Simulation summary

1. CaLu2HfO6 (R3): HSE06 volume per atom 14 A^3/atom
2. BaRuPtAs2 (I4/mmm): r²SCAN formation enthalpy -0.8 eV atom⁻¹
3. IrSbSe (Pca2_1): HSE06 computed E_gap 1.5 eV
4. Zr3N2S2Cl2 (P-3m1): r2SCAN+rVV10 total magnetic moment per atom 0.0 Bohr magnetons per atom